Simulation summary

At the PBEsol on HSE06 geometries level, a Si dangling bond (backed by three Si, a centre of the Pb family) (charge 0; spin moment 1 μB; 0.9 Å into the Si from the interface; nearest its centre are Si at 0.0 Å, Si at 2.3 Å and Si at 2.3 Å) in a stack of SiO₂-covered Si(001) (model #3) (remark: atoms' shifts narrowly missed their lab check; one small model of the interface) shows an initial-state Si 2p binding-energy shift caused by the defect (mean over 3 atoms 3.8 Å from the defect's centre, the lower in value of 2 sorts there) of 0.00 eV, an initial-state Si 2p binding-energy shift caused by the defect (one atom 3.8 Å from the defect's centre, the higher in value of 2 sorts there) of 0.05 eV, an initial-state Si 2p binding-energy shift caused by the defect (one atom 3.9 Å from the defect's centre) of 0.00 eV, an initial-state O 1s binding-energy shift caused by the defect (one atom 4.0 Å from the defect's centre) of -0.01 eV, an initial-state Si 2p binding-energy shift caused by the defect (one atom 4.1 Å from the defect's centre) of -0.01 eV and an initial-state O 1s binding-energy shift caused by the defect (mean over 2 atoms 4.2 Å from the defect's centre) of -0.01 eV.